- MoSi2-type FeAl2 in I4/mmm: DFT-PBEsol cell volume per atom 12.5 Å^3/atom
- Ag₁₀InSn in #12, (001) biaxial strain, ε_∥ = +3%, ε_⊥ = 0: DFT (LDA) DOS near E_F (about ±0.4 eV) 0.281 states/eV per atom
- In₂BiSbS₆ in #31, (100) biaxial strain, ε_∥ = +1.5%, ε_⊥ = 0: DFT-HSE06 (remark: without LO-TO splitting) maximum zone-center phonon frequency (no LO-TO splitting) 343 cm-1
- ScAlPAs in #160, (112̄0) biaxial strain, ε_∥ = +1%, ε_⊥ = 0: DFT-r2SCAN average nearest-neighbor distance ⟨d_NN⟩ 2.488 Å, shortest center-to-vertex distance in the P coordination polyhedron 2.392 Å, largest P–ligand distance in the first coordination shell 2.597 Å